DFT results

* Mo3S4Se2, atomically thin sheet: DFT (PBE) nearest-neighbor distance averaged over all atoms 2.439 Å, out-of-plane distance between the outermost atoms 3.297 Å, lattice parameter a 3.227 Å, length of lattice vector b 16.75 Å, avg. NN distance at the Mo site (6 neighbors) 2.456 Å
* monoclinic Sn4GeSi3 (Pm, monoclinic), -3% strain along [010], no Poisson relaxation: DFT (PBE) nearest-neighbor distance averaged over all atoms 2.544 Å, shortest Si nearest-neighbour distance 2.425 Å, maximum first-shell bond length around silicon 2.719 Å